DFT results

[DD-PBE0 on HSE06 geometries] rutile (TiO2), substitutional cobalt impurity at the titanium site, charge +1, spin 1, about C1 symmetry, nucleus: Ti with 6 O at 1.82 to 2.17 Å, 2.17 Å from the atom with the most spin (remark: hardly checked against measurements for such a metal; this charge is never the stable one): isotropic ⁴⁷Ti hyperfine coupling a = 1.11 MHz, axial ⁴⁷Ti hyperfine coupling b (A∥ = a + 2b) = -0.10 MHz